Task: estimate the HSE result for tetragonal FeHfMnSi2(100) surface in #119 (d_slab = 7.4 Å).
Answer: calculated bandgap 0.00 eV

Task: estimate the rev-vdW-DF2 result for the neutral Cu vacancy (VCu) (next to 12 Au) in monoclinic Au8Cu3 in #12 (Cu-rich environment, 33 atoms per supercell) (remark: doubtful: it includes the strain energy of another functional's geometry).
Answer: defect formation energy 0.65 eV

Task: estimate the HSE result for orthorhombic CuPS(010) surface in #62 (d_slab = 5.3 Å).
Answer: VBM depth below vacuum 5.47 eV

Q: What does HSE give for the neutral O self-interstitial (O_i) in trigonal BaBiO6Rh in #149 (27-atom supercell)?
A: The calculated energy gap between occupied and unoccupied states is 1.197 eV, the total spin moment per cell is 6 μ_B and the largest on-site spin moment is 1.013 μ_B.

Task: estimate the r2SCAN+SOC result for Ta incorporated on the W sublattice (TaW) (site 2 of 3) in trigonal CrMoN5W3 in #156 (1-in-12 replacement).
Answer: ΔE_sub -2.45 eV

Q: What does r2SCAN+SOC give for monoclinic Al12PdPt19 in #8?
A: The density of states N(E) averaged over approximately E_F ± 0.4 eV is 0.285 states/eV per atom.

Q: What does HSE give for monoclinic AgBiSe3Sr(010) surface in #11 (d_slab = 6.3 Å)?
A: The ⟨d_NN⟩ is 2.712 Å, the geometric slab thickness excluding atomic radii is 5.276 Å and the shortest nearest-neighbor distance is 2.594 Å.

Task: estimate the GGA-PBEsol result for Si3CO8 in C2.
Answer: CBM effective mass 0.60 m0

Task: estimate the r2SCAN+SOC result for the neutral Sc vacancy (VSc) in rhombohedral Hf5N8Sc3 in #166 (32-atom supercell).
Answer: density of states N(E) averaged over approximately E_F ± 0.4 eV 0.197 states/eV per atom

Q: What does TPSS give for rhombohedral Pb3S2Se3Sn2 in #160?
A: The calculated energy gap between occupied and unoccupied states is 0.020 eV.

Task: estimate the HSE result for rhombohedral Al3InN4(11-20) surface in #160 (d_slab = 8.0 Å).
Answer: specific surface energy 1.80 J m-2

Q: What does r²SCAN give for CrAl3 in P63/mmc (remark: doubtful)?
A: The atomic orbital magnetic moment (most magnetic element) is -0.004 μ_B.